## orthorhombic lutetium orthovanadate (#63)
r²SCAN results
first-neighbor distance r(V–O): 1.67 Å
first-neighbor distance r(Lu–O): 2.19 Å

## HoNiGa2 (Cmcm)
r²SCAN results
first-neighbor distance r(Ni–Ga): 2.47 Å
first-neighbor distance r(Ho–Ni): 2.81 Å

## Ca2IrBiN (P4/mmm)
r²SCAN results
first-neighbor distance r(Ir–N): 1.86 Å
first-neighbor distance r(Ca–N): 2.71 Å
first-neighbor distance r(Ca–Bi): 3.29 Å

## tetragonal Sc5Pd4Cu (#123)
r²SCAN results
first-neighbor distance r(Sc–Cu): 2.82 Å
first-neighbor distance r(Sc–Pd): 2.84 Å

## hexagonal ZrNi3Ga2 (#194)
r²SCAN results
first-neighbor distance r(Ni–Ga): 2.41 Å
first-neighbor distance r(Zr–Ni): 2.69 Å

## trigonal KCe2I6 (#162)
r²SCAN+U results
first-neighbor distance r(Ce–I): 3.23 Å
first-neighbor distance r(K–I): 3.55 Å

## monoclinic MgPd3Au (#15)
r²SCAN results
first-neighbor distance r(Mg–Pd): 2.77 Å
first-neighbor distance r(Pd–Au): 2.77 Å

## BaNpF6 (Fm-3m)
r²SCAN results
first-neighbor distance r(Np–F): 2.17 Å
first-neighbor distance r(Ba–F): 2.59 Å